BaGeAs<sub>2</sub>O<sub>8</sub> in C2/m, monoclinic, -1% biaxial strain in the (001) plane
functional: GGA-PBEsol
energy relative to the unstrained cell: 1.570 meV/atom
mean in-plane stress, positive in tension: -1.826 GPa

MgZn<sub>3</sub>S<sub>4</sub> in P-43m, cubic, -4.5% biaxial strain in the (001) plane
functional: LDA
energy relative to the unstrained cell: 23.30 meV/atom
mean in-plane stress, positive in tension: -4.443 GPa

calcium oxide (CaO), -1.6% uniaxial strain along [110]
functional: rigid-ion Morse (force field)
energy relative to the unstrained cell: 1.545 meV/atom
uniaxial stress, positive in tension: -2.270 GPa

NaCl-type strontium oxide, +1.2% shear strain between [001] and [110]
functional: GGA-PBEsol
energy relative to the unstrained cell: 0.413 meV/atom
shear stress: 0.648 GPa

Ba<sub>2</sub>InO<sub>3</sub>Br in P4/nmm, tetragonal, -2% biaxial strain in the (001) plane
functional: r²SCAN
energy relative to the unstrained cell: 7.844 meV/atom
mean in-plane stress, positive in tension: -3.153 GPa

Al<sub>2</sub>AsSb in R3m, rhombohedral, +3% uniaxial strain along [0001]
functional: MACE-MPA-0 (machine-learned potential)
energy relative to the unstrained cell: 6.571 meV/atom
uniaxial stress, positive in tension: 2.630 GPa

Ga<sub>5</sub>Al<sub>2</sub>As<sub>4</sub>Sb<sub>3</sub> in R3m, rhombohedral, -1.5% biaxial strain in the (10-10) plane
functional: GGA-PBEsol
energy relative to the unstrained cell: 4.246 meV/atom
mean in-plane stress, positive in tension: -1.875 GPa

Be2Hg2STe3 in Pmm2, -1% biaxial strain in the (001) plane
functional: GGA-PBEsol
energy relative to the unstrained cell: 1.104 meV/atom
mean in-plane stress, positive in tension: -0.703 GPa

NiAs-type magnesium selenide, +1.5% biaxial strain in the (0001) plane, other dimensions held
functional: PET-OMAD-S+D3(BJ) (machine-learned potential)
energy relative to the unstrained cell: 4.325 meV/atom
mean in-plane stress, positive in tension: 2.301 GPa

InAl<sub>2</sub>P<sub>2</sub>As in I-4m2, tetragonal, -1.2% uniaxial strain along [110]
functional: GGA-PBEsol
energy relative to the unstrained cell: 0.716 meV/atom
uniaxial stress, positive in tension: -0.817 GPa

copper(I) tetracyanoborate (CuBC<sub>4</sub>N<sub>4</sub>) in P-43m, cubic, -4.5% uniaxial strain along [001]
functional: BLYP
energy relative to the unstrained cell: 1.664 meV/atom
uniaxial stress, positive in tension: -0.672 GPa

wurtzite ZnS in P63mc, +2.25% uniaxial strain along [1-100]
functional: r²SCAN
energy relative to the unstrained cell: 2.841 meV/atom
uniaxial stress, positive in tension: 2.190 GPa